Calculated properties

Nb$_3$GaC$_2$ (niobium gallium carbide) (P6$_3$/mmc, no. 194)
functional: r2SCAN
mean Bader charge (Nb): 1.43 e
mean Bader charge (Ga): -0.63 e
mean Bader charge (C): -1.84 e

Pu-Pd compound PuPd (Pnma, no. 62)
functional: r2SCAN
energy of formation: -0.61 eV per atom